First-principles data

optB86b-vdW on r2SCAN geometries run on Zr (P63/mmc), vacancy-mediated Al diffusion, occupying the Zr lattice site, associated with a missing Zr atom (remark: the same calculation in r2SCAN missed its lab check on differences between solutes) finished: activation energy for diffusion including vacancy formation, thermal equilibrium vacancies = 3.19 eV, activation energy of diffusion at a fixed vacancy concentration = 1.03 eV
HSE06-D3//r2SCAN+rVV10 run on XeF2 adsorbate on dimerized Si0.5Ge0.5(100), 2×1 reconstruction, every dimer atom carrying exactly one Cl, adsorbed without dissociation, 0.82/nm² (remark: not checked against measurements; one random arrangement of the alloy; at best metastable, as a reacted form is lower in r2SCAN+rVV10) finished: adsorption energy, defined as E(adsorbate/surface) − E(surface) − E(free adsorbate) = -0.36 eV
HSE06-D3(BJ)//r2SCAN+rVV10 with a ωB97M-V cluster correction run on Si(100)-(2×1), with one F on each dimer atom, etch step (*Si)CF3 → *SiF + CF2(g) (CF2 leaving; once the site has reacted with 2 F2; C in place of the reacting Si atom), 1.18 nm² cell (remark: not checked against measurements; may include the relief of strain in an etched pit; other bonds change too) finished: reaction energy (to the adsorbed products, before desorption) = 0.70 eV
transition-state theory on rev-vdW-DF2//r2SCAN+rVV10 run on amorphous HfO2 with 6.7 OH per 100 Å² of surface, HfI4 adsorbed on a full inhibitor layer of trimethoxy(propyl)silane (bound by Si(nPr)(OMe)3 + H* → SiC5H13O2* + CH4O; 2.5 per nm²), less one molecule per cell,, surface cell area 1.19 nm² (remark: not checked against measurements; one patch of a glass that a learned potential made; with estimated vibrations) finished: Arrhenius Ea for molecular desorption at 250 °C = 1.18 eV, log10(k_des/s⁻¹) for molecular desorption at 150 °C = 4.8, log10(k_des/s⁻¹) for molecular desorption at 250 °C = 7.5, log10(k_des/s⁻¹) for molecular desorption at 350 °C = 9.3
HSE06 on r2SCAN geometries run on amorphous InGaZnO4 quenched at 3 K/ps, O atom (bonded to 1 Ga and 2 Zn; 3.12 Å from the defect) at an O vacancy holding one H (charge +1; as H on metal; the missing O was bonded to 1 In and 2 Ga; nearest metals Ga at 1.5 Å, Ga at 2.0 Å, In at 2.5 Å, In at 3.2 Å and Ga at 3.6 Å) (remark: such values missed their lab check; a learned potential made the glass; includes a lasting rearrangement of the glass) finished: ¹⁷O quadrupolar coupling constant C_Q = 4.82 MHz
r2SCAN meta-GGA run on GaAs (F-43m), pure shear stress on the (111) plane in the [-1-12] direction finished: ΔV/V0 at shear strain γ = 1.4% = 0.0 %, ΔV/V0 at shear strain γ = 3.5% = 0.0 %, ΔV/V0 at shear strain γ = 7% = 0.0 %, ΔV/V0 at shear strain γ = 10.5% = -0.1 %, ΔV/V0 at shear strain γ = 14% = 0.0 %, ΔV/V0 at shear strain γ = 17.5% = -0.1 %
a collision-limit estimate on ωB97M-V//PBE0-D3(BJ) run on gas-phase reaction ZrCl3(NEt2) → ZrCl3 + NEt2 (remark: not checked against measurements) finished: log10 of the upper-bound first-order rate constant (s⁻¹) in the high-pressure limit at 200 °C = -21.8, log10 of the upper-bound first-order rate constant (s⁻¹) in the high-pressure limit at 300 °C = -14.6, log10 of the upper-bound first-order rate constant (s⁻¹) in the high-pressure limit at 400 °C = -9.6
PBEsol + non-self-consistent spin-orbit coupling on rescaled r2SCAN geometries run on RuSi (Pm-3m), free-standing 0.42 nm thick (111) film, 5 atomic layers, Si-terminated on both sides, T = 300 K, transport along [1-21] (remark: not checked against measurements) finished: G_ball/W (ΔEF = -0.2 eV) = 3.89 G₀/nm, G_ball/W (ΔEF = -0.1 eV) = 4.20 G₀/nm, G_ball/W (ΔEF = +0.1 eV) = 5.26 G₀/nm, G_ball/W (ΔEF = +0.2 eV) = 4.15 G₀/nm